Calculations on AlNbN<sub>2</sub> [R-3m] with revTPSS yield a density of states within about 0.4 eV of the Fermi level of 0.227 states/eV per atom.

Calculations on a neutral Sn vacancy (V<sub>Sn</sub>) (site 1 of 5) in Sn<sub>5</sub>SiGe<sub>6</sub> [P3m1] (supercell size: 36 atoms, reference: pure elements) with DFT-PBE (remark: doubtful: it includes the strain energy of another functional's geometry) yield a formation energy of 1.48 eV.

Calculations on a sheet of In3GaSe3S [Pm] (2 layers) with PBEsol+D3(BJ) (remark: doubtful) yield an electron affinity of 4.65 eV.

Calculations on a neutral O vacancy (V<sub>O</sub>) (site 1 of 4) in SiO<sub>2</sub> [P2<sub>1</sub>] (oxygen-rich, 36 atoms/cell) with AM05 (remark: doubtful: it includes the strain energy of another functional's geometry) yield a formation energy of 4.73 eV.

With DFT (r2SCAN), we obtain for Al substituting for Ge (Al<sub>Ge</sub>) (site 3 of 3) in a sheet of GeAs (doped with 16.7% aluminum) a lattice constant a of 3.738 Å, a height between the outermost atoms of 5.005 Å, a mean distance from the doped site to its 4 nearest neighbours of 2.514 Å and a change in area per atom of -0.671 %.

With DFT-PBEsol, we obtain for Bi2ScAlO6 [I4/m] a mean electron effective mass of 0.27 m_e.

With PET-MAD-S 1.6 (machine-learned potential), we obtain for Ga<sub>2</sub>AlPAs<sub>2</sub> [Imm2] a volume of 22.0 Å³/atom.

With DFT-PBEsol, we obtain for an In<sub>2</sub>Al<sub>2</sub>PAs<sub>3</sub>(010) slab [Cm] (film 8.2 angstroms in thickness) an ionization energy of 5.23 eV.

With DFT-PBE, we obtain for an InAl<sub>2</sub>PAs<sub>2</sub>(100) slab [Imm2] (film 8.2 angstroms in thickness) an electron affinity of 4.06 eV.

With DFT (LDA), we obtain for LuAlO<sub>3</sub> [R32] a volume of 10.7 Å³/atom.

With MACE-MPA-0 (machine-learned potential), we obtain for CoNiGeSi [P21] a bulk modulus of 184 GPa.

With DFT (r2SCAN), we obtain for the (010) surface of Cu2GeSe3 [Cc] (11.9 Å film) an ionization energy of 4.90 eV.